Simulation summary

We ran DFT-LDA on AsCdCs₂K₂P in R3m and found that its formation energy is -0.4 eV/atom.
We ran WC on BaPdSr₃ in Cmc2₁ and found that its computed band gap is 0.0 eV.
We ran DFT (PBEsol) on CY₂ in P3̄m1 and found that its formation energy is -0.3 eV/atom.
When a neutral O vacancy in K4OBr2 in I4/mmm (35-atom cell, from the pure elements) is calculated with DFT-LDA (remark: doubtful: it includes the strain energy of another functional's geometry), the formation energy is 4.5 eV.
When a neutral O interstitial in MnPt3O6 in Cmmm (30-atom cell) is calculated with r2SCAN meta-GGA (remark: not the ground state), the largest shift of a host atom is 0.677 Å.
When the HgMgTe₂ (112̄0) surface in R3m (film thickness 4.6 Å) is calculated with PET-OMAD-S (machine-learned potential), the surface energy is 0.2 J/m2.
When the point defect La_{Sr} in O₇PSr₂V in Cm (1/6 substitution) is calculated with optB88-vdW (remark: doubtful: it includes the strain energy of another functional's geometry), the substitution energy is 0.1 eV.
We ran SOGGA on the point defect V_{Co} (q = 0) in Co₃Cu₃S₈ in R3̄m (28-atom cell, μi = μi(pure element)) (remark: doubtful: it includes the strain energy of another functional's geometry) and found that its formation energy is 3.0 eV.
When the point defect Nb_{Mo} (site 2 of 3) in Mo₃S₇TeW in Pm (1/12 substitution) is calculated with HSE06+D3(BJ), the computed widest gap near the Fermi level is 0.581 eV and the computed gap between filled and empty levels is 0.000 eV.
When CsAg3Te2 in C2/m is calculated with r2SCAN meta-GGA, the volume is 39 Å³/atom.
When the (100) surface of Na2AgAsS4 in I-4 (10.5 Å film) is calculated with DFT (PBEsol), the surface energy is 0.2 J/m2.
We ran r2SCAN+rVV10 on the point defect Ge_{Pb} (site 3 of 3) in Pb₅Sn₃Te₈ in Cmmm (1/10 substitution) (remark: doubtful: the cells may differ in a second way, such as a distortion that only some of them made, so their differences needn't come from the stated change) and found that its computed widest gap near the Fermi level is 0.315 eV and its computed gap between filled and empty levels is 0.315 eV.